Q: What does rVV10 give for Hf2Cl4I3Br in P1?
A: The shear modulus (Hill average) is 7.62 GPa, the Young's modulus (Hill average) is 19.41 GPa, the highest zone-centre vibration of the computed cell is 288.5 cm⁻¹, the energy of mixing from HfCl2Br2 and HfCl2I2 in the P2/c structure is 2.178 meV/atom and the Poisson's ratio (Hill average) is 0.273.

Task: estimate the r²SCAN-L result for CaAg2In in Fm-3m (at 1.5 GPa).
Answer: calculated band gap 0.00 eV

Task: estimate the rev-vdW-DF2 result for ordered Mg0.2Zn0.8S0.6Te0.4 in Imm2.
Answer: calculated smallest direct gap 0.990 eV

Q: What does LDA give for Ni3Sn2Pb in R32?
A: The density of states within about 0.4 eV of the Fermi level is 0.513 states/eV per atom.